DFT results

When the (010) face of GaAlS₃ in Pnma (7.1 Å thick film) is calculated with rev-vdW-DF2, the CBM depth below vacuum is 4.17 eV.
We ran DFT-LDA on the (112̄0) face of CdGaAsS in R3m (16.2 Å thick film) and found that its CBM depth below vacuum is 4.55 eV.
We ran HISS on the (100) face of B₅P₂AsSb₂ in C2 (7.7 Å thick film) and found that its CBM depth below vacuum is 4.37 eV.
When the (010) surface of CsCuAs in C2/m (4.1 Å film) is calculated with N12, the CBM depth below vacuum is 2.47 eV.